According to HSE06, titanium at the vanadium position (next to 1 Al, 7 Cr and 6 V) in monoclinic AlCr5V6 in C2/m (1 out of 12) (remark: doubtful: the cells may differ in a second way, such as a distortion that only some of them made, so their differences needn't come from the stated change) has a substitution energy E_sub of 0.30 eV. According to PBEsol, hafnium at the indium position in blue gold (In2Au) (x_Hf = 6.25%) has a density of states within about 0.4 eV of the Fermi energy of 0.381 states/eV per atom.